{"formula": "vanadium molybdenum oxide VMo₂O₆", "sg": "P4₂/mnm", "case": "(110) surface, O-terminated, with 2 O beneath", "xc": "r²SCAN", "workfunction [eV]": 5.14}
{"formula": "molybdenum disulphide", "sg": "P6₃/mmc", "case": "P atom occupying a S lattice site", "xc": "r2SCAN+rVV10 with HSE06 band edges", "remark": "The perfect crystal gains by a distortion that a defect or a carrier set off in another calculation, so it is probably unstable at 0 K, and these numbers are for the undistorted form", "number of unpaired electrons (q = 0)": 1, "number of unpaired electrons (q = -1)": 0.00}